B6 Ba7 O18 Sn1 (space group R-3), elements: Ba and Sn | DFT-r2SCAN | lowest E_f(Ba_Sn + Sn_Ba): 1.42 eV